CCSD(T) with measured sublimation enthalpies gives the reaction MoO2I2(g) + 3/8 (CH3)2NNH2(g) → Mo(s) + 3/4 CO2(g) + 3/8 N2(g) + 1/2 H2O(g) + 2 HI(g) a 298 K reaction enthalpy of -0.09 eV.
CCSD(T) with measured sublimation enthalpies gives the reaction IrCl(CO)3(g) + 1/6 (CH3)2NNH2(g) → Ir(s) + 1/3 HCN(g) + 3 CO(g) + HCl(g) a 298 K reaction enthalpy of 1.60 eV.
CCSD(T) with measured sublimation enthalpies gives the reaction Ru(CH2CHCH2)2(cod)(g) + 9 H2(g) → Ru(s) + 4 C2H4(g) + 6 CH4(g) (cod: 1,5-cyclooctadiene) a 298 K reaction enthalpy of -4.70 eV.
CCSD(T) with measured sublimation enthalpies predicts that the reaction 1/2 [RhCl(PF3)2]2(g) → Rh(s) + 2 PF3(g) + 1/2 Cl2(g) has a 298 K reaction enthalpy of 1.91 eV.
CCSD(T) with measured sublimation enthalpies and rev-vdW-DF2's formation energy of the solid predicts that the reaction MoF₅(g) + 13/2 SiH₂I₂(g) → MoSi₂(s) + 5/4 SiF₄(g) + 13/4 SiI₄(g) + 13/2 H₂(g) has a 298 K reaction enthalpy of -9.85 eV.